DFT results

a-SiO2 with an OH site density of 4.1 sites/nm², reaction O-H* + SiMe3(NEt2) → O-SiMe3* + HNEt2 (SiMe3(NEt2) = (diethylamino)trimethylsilane), 1.45 nm² cell | optB88-vdW//r2SCAN+rVV10 (remark: not checked against measurements; one patch of a glass that a learned potential made; the reference surface relaxed to a lower form; the slab has a lower form) | ΔE_rxn (separated reactants → adsorbed products) -1.81 eV | overall reaction energy, separated reactants to separated products -1.03 eV | energy of desorption of the volatile product 0.79 eV
Ir(C2H4)(a) → Ir(a) + C2H4(a) on the IrAl(110) surface terminated by both Al and Ir | r2SCAN+rVV10//rev-vdW-DF2 (remark: this method puts whole depositions too far uphill) | reaction energy E_rxn, non-interacting separate adsorbates 0.42 eV
the reaction cyclo[CH(SiH)CHCHCHCH]* → (Cp)* + SiH* on Ni-terminated δ-Ni2Si(100) (axes b < a < c) | optB88-vdW//rev-vdW-DF2 (remark: not checked against measurements) | reaction energy E_rxn, non-interacting separate adsorbates 0.10 eV
the reaction cyclo[CH(SiI2)CHCHCHCH]* → (Cp)* + SiI2* on Co/Si-terminated CoSi(100) | optB88-vdW//rev-vdW-DF2 (remark: not checked against measurements; a bond is so stretched that an adsorbate may be little more than its pieces) | reaction energy E_rxn, non-interacting separate adsorbates 0.00 eV
HCOOH(a) → COOH(a) + H(a) on the Ru(10-11) facet | r2SCAN+rVV10//rev-vdW-DF2 (remark: not checked against measurements) | reaction energy E_rxn, non-interacting separate adsorbates -0.85 eV
Ti(NH3)Cl3(a) → Ti(NH3)Cl2(a) + Cl(a) on TiN(100)-N/Ti | optB88-vdW//rev-vdW-DF2 (remark: this method puts whole depositions too far uphill) | reaction energy E_rxn, non-interacting separate adsorbates 0.74 eV
AlHF2(a) → AlHF(a) + F(a) on RhAl(110)-Al/Rh | RPBE//rev-vdW-DF2 (remark: this method puts whole depositions too far uphill; a bond is so stretched that an adsorbate may be little more than its pieces) | reaction energy E_rxn, non-interacting separate adsorbates 0.73 eV
a-Al2O3 with an OH site density of 7.2 sites/nm², reaction O-H* + Mo(NtBu)2(NMe2)2 → O-Mo(NtBu)2(NMe2)* + HNMe2 (Mo(NtBu)2(NMe2)2 = bis(tert-butylimido)bis(dimethylamido)molybdenum) at a full inhibitor layer of bis(dimethylamino)dimethylsilane (bound by SiMe2(NMe2)2 + H* → SiC4H12N* + C2H7N; 1.8 per nm²), 1.11 nm² cell | optB88-vdW//r2SCAN+rVV10 (remark: not checked against measurements; one patch of a glass that a learned potential made; the slab has a lower form) | ΔE_rxn (separated reactants → adsorbed products) -0.31 eV
the reaction CHCO* → CH* + CO* on Mo(321) | rev-vdW-DF2 (remark: not checked against measurements) | reaction energy E_rxn, non-interacting separate adsorbates -0.01 eV
CH2C(a) → CHC(a) + H(a) on the W(110) facet | RPBE//rev-vdW-DF2 (remark: not checked against measurements) | reaction energy E_rxn, non-interacting separate adsorbates -1.09 eV
clean Cu(111) surface, reaction tBuCOOH → C5H9O2* + H* (by C-H scission; tBuCOOH = pivalic acid), 0.88 nm² cell | rev-vdW-DF2//r2SCAN+rVV10 (remark: not checked against measurements) | ΔE, separated reactants → adsorbed products, annealed surface 0.46 eV
(110)-oriented rutile TiO2 whose chlorinated surface holds 2.6 terminal and 2.6 bridging Cl ligands per square nanometre, etch step *TiCl2 + *O + HF(g) + HF(g) → *TiCl2-F + *O-H + HF(g) (HF splitting its H-F bond over TiCl2 and O, with a second HF as the proton's relay), at a site where one Ti atom starts bonded to O at 1.83, O at 1.84, O at 1.96, O at 2.01, Cl at 2.47, Cl at 2.50 Å, 1.15 nm² cell | ωB97M-V//r2SCAN+rVV10 (remark: not checked against measurements; includes the strain of a crowded layer; other bonds change too; sensitive to the slab's thickness; the product isn't quite the equation's) | overall reaction energy, separated reactants to separated products -0.57 eV | reaction energy with products still adsorbed, relative to the separated reactants -1.55 eV | E_des(product) 0.98 eV
MoO(NH)(OH)* dissociation to Mo(NH)(OH)* and O* on the Mo/N termination of β-Mo2N(001) | rev-vdW-DF2 (remark: this method puts whole depositions too far uphill) | reaction energy E_rxn, non-interacting separate adsorbates 0.21 eV
vitreous Nb2O5, reaction Nb-O + H2O → Nb-OH + H-O of one molecule with one Nb-O bond, at one 1.91 Å bond picked as typical, with the attacked Nb bonded to 5 O, and the leaving O to 2 Nb at an angle of 151° to the bond | PBE0-D3(BJ) on r2SCAN+rVV10 geometries (remark: the same calculation in r2SCAN+rVV10 missed its lab check on reaction energies; a learned potential made the glass; other bonds change too; the search is unsure in glasses with a metal; the attacked bond doesn't fully break) | reaction energy relative to the gas-phase molecule and the pristine glass (negative = exothermic) -0.27 eV
a-Ta2O5 with an OH site density of 4.7 sites/nm², reaction O-H* + Ru(EtCp)2 → O-Ru(EtCp)* + EtCpH (Ru(EtCp)2 = bis(ethylcyclopentadienyl)ruthenium) at a full inhibitor layer of ethanol (bound by EtOH + OH* → C2H5O* + H2O; 4.7 per nm²), less one molecule per cell,, 1.27 nm² cell | optB88-vdW//r2SCAN+rVV10 (remark: not checked against measurements; one patch of a glass that a learned potential made; the slab has a lower form) | ΔE_rxn (separated reactants → adsorbed products) 0.24 eV | overall reaction energy, separated reactants to separated products 1.01 eV
vitreous Si2N2O, reaction Si-O + H2O → Si-OH + H-O of one molecule with one Si-O bond, mean over 3 typical bonds | PBE0-D3(BJ) on r2SCAN+rVV10 geometries (remark: the same calculation in r2SCAN+rVV10 missed its lab check on reaction energies; a learned potential made the glass; at some sites the attacked bond doesn't fully break) | reaction energy relative to the gas-phase molecule and the pristine glass (negative = exothermic) 1.35 eV
MgF2 (110), ligand transfer F* + BCl3 → Cl* + BFCl2, which hands Cl to a top Mg atom (originally bonded to 5 F), 1.58 nm² cell | HSE06-D3(BJ)//r2SCAN+rVV10 (remark: not checked against measurements; the ligand ends on another atom) | overall reaction energy, separated reactants to separated products -0.31 eV
CH3NH* dissociation to CH3* and NH* on the Si termination of ZrSi2(021) (c < a < b setting) | optB88-vdW//rev-vdW-DF2 (remark: not checked against measurements) | reaction energy E_rxn, non-interacting separate adsorbates -0.81 eV
H-covered Si(110) surface, apart from the reacting sites, reaction CH3* + H* → CH4(g) (recombinative desorption) at two bonded surface atoms (Si-CH3 and Ge-H), 1.25 nm² cell | r2SCAN+rVV10 (remark: not checked against measurements) | energy change of reaction, final state = separated products 1.53 eV | reaction energy with products still adsorbed 1.37 eV | energy required to desorb the gaseous product 0.16 eV
fluorinated (-111) surface of monoclinic HfO2 with 18.3 F atoms per nm², ligand transfer F* + AlCl(CH3)2 → CH3* + AlFCl(CH3), which hands CH3 to a top Hf atom (originally bonded to 5 F and 3 O; already with 2 CH3 in place of as many F), 1.31 nm² cell | ωB97M-V//r2SCAN+rVV10 (remark: not checked against measurements; a surface atom is also pulled from its site; the starting surface has a lower form; the surface is metastable, as it has a lower form) | overall reaction energy, separated reactants to separated products 1.17 eV | reaction energy with products still adsorbed, relative to the separated reactants -1.07 eV | E_des(product) 2.24 eV
(001)-oriented tetragonal SrTiO3 with a clean SrO-terminated surface, etch step *OH + *OH → *O + H2O(g) (H2O forming from OH and a neighbouring OH; once the site has reacted with 2 HBr), 1.21 nm² cell | r2SCAN+rVV10 (remark: not checked against measurements; the initial surface may have a lower form) | ΔE_rxn including desorption of the products 1.52 eV
the reaction Ti(N(CH3)2)(Cp)* → Ti(N(CH3)2)* + (Cp)* on Si-terminated C54-TiSi2(111) | rev-vdW-DF2 (remark: this method puts whole depositions too far uphill; the surface itself rearranges) | reaction energy E_rxn, non-interacting separate adsorbates 1.00 eV
CHCHCHCCHCHC(a) → CCHCHCCHCHC(a) + H(a) on the Rh(211) facet | RPBE//rev-vdW-DF2 (remark: not checked against measurements) | reaction energy E_rxn, non-interacting separate adsorbates -0.56 eV
formation of 2 H* from surface-bound H2 on the (111) facet of Ir with CH2CHCH2 already adsorbed at an areal density of 2.9 nm⁻², 1.03 nm² cell | rev-vdW-DF2 (remark: not checked against measurements) | reaction energy E_rxn, non-interacting separate adsorbates -0.95 eV
Si(100)-(2×1), with one F on each dimer atom, etch step (*Si)SnF3 + *Si-F → *Si + *Si + SnF4(g) (SnF4 leaving, with a neighbour's F; once the site has reacted with 2 F2; Sn in place of the reacting Si atom), 1.18 nm² cell | rev-vdW-DF2//r2SCAN+rVV10 (remark: r2SCAN+rVV10 missed its lab check on desorption; may include the relief of strain in an etched pit) | ΔE for the reaction giving separated products 2.76 eV
surface decomposition of CH3CCH* to CH3CC* + H* on the Si termination of NiSi2(111) | rev-vdW-DF2 (remark: not checked against measurements) | reaction energy E_rxn, non-interacting separate adsorbates 0.74 eV
surface decomposition of TaCl2* to TaCl* + Cl* on the Si termination of TaSi2(10-12) | rev-vdW-DF2 (remark: this method puts whole depositions too far uphill) | reaction energy E_rxn, non-interacting separate adsorbates -0.12 eV
surface decomposition of SiH3OCH3* to SiH2OCH3* + H* on the Si termination of NbSi2(10-12) | RPBE//rev-vdW-DF2 (remark: not checked against measurements; the surface itself rearranges) | reaction energy E_rxn, non-interacting separate adsorbates -0.49 eV
NH* dissociation into H* + N* over Si-terminated IrSi(011) (axis order b < a < c) | optB88-vdW//rev-vdW-DF2 (remark: not checked against measurements) | reaction energy E_rxn, non-interacting separate adsorbates 0.67 eV
SiH2F2(ads) → SiHF2(ads) + H(ads) on Si-terminated RhSi(011) (MnP type, axes b < a < c) | RPBE//rev-vdW-DF2 (remark: not checked against measurements) | reaction energy E_rxn, non-interacting separate adsorbates -0.89 eV
loss of the acac ligand from Al(acac)Cl2* yielding AlCl2* + acac* on the Al/Ni termination of NiAl(110), acac: acetylacetonate | r2SCAN+rVV10//rev-vdW-DF2 (remark: this method puts whole depositions too far uphill) | reaction energy E_rxn, non-interacting separate adsorbates 0.57 eV
AlN(0001) with θ(NH2) = 0.75 and θ(NH3) = 0.25 per top-layer Al atom, reaction N-H* + SiMe2(NMe2)2 → N-SiMe2(NMe2)* + HNMe2 (SiMe2(NMe2)2 = bis(dimethylamino)dimethylsilane), 1.00 nm² cell | rev-vdW-DF2//r2SCAN+rVV10 (remark: not checked against measurements; includes a surface proton's move; the polar slab has an unscreened field) | ΔE_rxn (separated reactants → adsorbed products) 0.45 eV | overall reaction energy, separated reactants to separated products 0.91 eV | energy of desorption of the volatile product 0.47 eV